formula; space group; theory; result
SiSe3; Cmce; r²SCAN+rVV10; V/N 27.8 Å³/atom
AgZn5C3; P-3; DFT (r2SCAN); "D_calc 6.62 g cm⁻³; decomposition energy ΔEd (compound minus competing phases) 72 meV per atom; cohesive energy (E_coh) 3.62 eV atom⁻¹; density of states at the Fermi energy 0.15 per eV per atom"
La2CoTiS5; P2_1/m; r²SCAN+rVV10; "maximum on-site magnetic moment 1.75 μ_B; saturation magnetisation μ_0M_s 0.00 T"
ScMoO4F; P4/nmm; hybrid DFT (HSE06); magnetic moment per atom 0.00 μ_B/atom